Simulation summary

Calculations on a C atom (bonded to O and Cr, and to O of the surface) of intact adsorbed Cr(CO)6 on (-111)-oriented monoclinic HfO2 after surface hydroxylation (2.3 × 10¹⁴ terminal and 2.3 × 10¹⁴ bridging OH groups/cm²) (0.76 nm⁻² coverage) with r2SCAN on r2SCAN+rVV10 geometries (remark: a bond of the surface opens; less sure, as electrons probably drifted into a level that the hole pulls down) yield a net Bader charge of the core-ionized carbon atom, core-hole charge included of 0.41 e and an extra electrons in the adsorbate's Bader volumes with the core hole relative to the ground state (overestimate of charge transfer) of 0.82.